Mo Σ7 (321)[-111] symmetric tilt GB (bcc) containing N, most stable interstitial site, one solute atom per 0.93 nm² by r2SCAN (remark: this method missed its lab check) -> segregation energy with respect to the interstitial solute in bulk Mo (negative if bound) -1.74 eV